First-principles data

Calculations on GaMo3O6 (C2/m) with r2SCAN meta-GGA yield a crystallographic density D_x of 6.36 g/cc, a signed distance to the hull of all other phases (positive above) of 183 meV per atom, an atomization energy per atom of 5.45 eV per atom and a N(E_F) of 0.04 per eV per atom. With r2SCAN+U, we obtain for MnFeSc₂O₆ (Cm, No. 8) a cell volume per atom of 11.1 Å³/atom. With r2SCAN+rVV10, we obtain for ZrTa2O7 (Pnma) a cell volume per atom of 12.2 Å³/atom. With r2SCAN meta-GGA, we obtain for NaAsN2 (I-42d) a bulk modulus of 102 GPa. With r2SCAN meta-GGA, we obtain for Ru₂SiO₆ (P2₁, No. 4) a magnetic moment per atom of 0.00 μ_B/atom. Calculations on Mg₃NbO₄ (I4̄3m, No. 217) with r2SCAN meta-GGA yield a magnetic moment per atom of 0.00 μ_B/atom. Calculations on ZrWB₃ (Cmcm, No. 63) with r2SCAN meta-GGA yield a crystallographic density D_x of 9.97 g/cc, an atomization energy per atom of 7.19 eV per atom and a N(E_F) of 0.211 per eV per atom. With HSE06+D3, we obtain for NdFeTe₃ (P4/nmm, No. 129) (remark: 4f moments left out) a magnetic moment per atom of 0.02 μ_B/atom. Calculations on the CoNi₆Ga (101̄1) surface (P6̄m2, No. 187) with GGA-PBEsol yield a surface energy σ of 2.31 J m-2. With r2SCAN meta-GGA, we obtain for the Mn₂Ni₃Ga (202̄1) surface (P3̄m1, No. 164) an electron work function of 4.60 eV. With r2SCAN meta-GGA, we obtain for the (310) surface of NbWO4 (I41md) a surface energy σ of 1.61 J m-2. Calculations on lithium scandium oxide (I4₁/amd, No. 141) with diffusion Monte Carlo on cohesion (with LDA's fixed nodes, against r2SCAN) yield a diffusion Monte Carlo correction to the cohesive energy of 0.00 eV per atom.